monoclinic Bi4La2O9 (space group C2, no. 5) by r2SCAN → bulk modulus 78 GPa